orthorhombic Pd3FeMn4 in Pmmm, at the lattice parameters of Mn4FeNi3 by GGA-PBEsol -> mean nearest-neighbour distance 2.421 Å, mean distance between the Pd site and its first-shell neighbors 2.561 Å
NpAu2Si2 in I4/mmm by OFR2 -> net magnetization 0.78 μ_B/atom
tetragonal In2CaSb in P4/mmm, at the lattice parameters of CaIn2Bi by HSE -> calculated band gap 0.00 eV
hexagonal TaTi5 in P-62m, under uniaxial strain of +2.4% in the [0001] direction, other dimensions fixed by GGA-PBEsol -> electronic density of states near the Fermi level (within about 0.2 eV) 1.519 states/eV per atom, energy difference ΔE with respect to the unstrained lattice 5.711 meV/atom, tension-positive uniaxial stress 4.928 GPa
CoPd4Sn5 in P4/mmm by PBEsol+DMFT -> calculated band gap 0.00 eV
cubic NpBaO3 in Pm-3m by PBEsol+SOC -> net magnetization 0.53 μ_B/atom
orthorhombic MgSr5Ba3 in Imm2 by r²SCAN -> maximum first-shell bond length around magnesium 3.948 Å
tetragonal MnScGe in I4/mmm by optPBE-vdW -> volume per atom 16.7 A^3/atom
Pb4CdS4Te in I4/m by revTPSS (remark: doubtful: it includes the strain energy of another functional's geometry) -> E_form -0.48 eV/atom
cubic Ni4PdTi in F-43m by r²SCAN -> volume per atom 12.0 A^3/atom
trigonal NiPt2Ti3Si3 in P3m1 by PBEsol+DMFT -> highest long-lived on-site d-electron moment in the paramagnetic (PM) phase 0.051 μ_B, max. instantaneous d moment 1.600 μ_B
Sc2FeZn4Ge2 in I4/mmm, on the lattice of Sc2FeAl4Ge2 by GGA-PBEsol -> bulk modulus K 89 GPa
monoclinic VCu2Te3Se in Cm by OFR2 (remark: doubtful: it includes the strain energy of another functional's geometry) -> E_form -0.24 eV/atom
Ta4C3 in R-3m, on the lattice of Hf4C3 by HSE -> electronic density of states near the Fermi level (within about 0.2 eV) 0.225 states/eV per atom
orthorhombic Zn10PdNi in Imm2, uniaxially strained by +2.25% along [010] by GGA-PBEsol -> electronic density of states near the Fermi level (within about 0.4 eV) 0.286 states/eV per atom, energy difference ΔE with respect to the unstrained lattice 3.025 meV/atom, tension-positive uniaxial stress 3.217 GPa
LaAlS3 in R-3c, +3% uniaxial strain along [1-100] by r²SCAN -> volume per atom 20.7 A^3/atom
rhombohedral SnPb4Se2Te3 in R3m by MACE-MPA-0 (machine-learned potential) -> bulk modulus K 40 GPa
monoclinic Ti3ZrO8 in Pm by WC -> harmonic average of the effective mass of holes over crystal directions 1.470 mₑ
monoclinic Sn6Ru5Mn in C2/m by r²SCAN -> bulk modulus K 140 GPa
monoclinic Pb2Be2KRb3 in Pm by PET-OMAD-S (machine-learned potential) -> E_form 0.14 eV/atom
tetragonal CrGd2O6 in I-42m by MVS -> net magnetization 1.56 μ_B/atom
TiPt2SSe5 in P3m1, +3% biaxial strain in the (0001) plane by SCAN -> electronic density of states near the Fermi level (within about 0.2 eV) 0.211 states/eV per atom
trigonal Al2Cd2S4Se in P-3m1 by rev-vdW-DF2 -> calculated Eg (direct) 0.427 eV
tetragonal Au12WMg3 in P4/mmm by SevenNet-l3i5 (machine-learned potential) -> bulk modulus K 125 GPa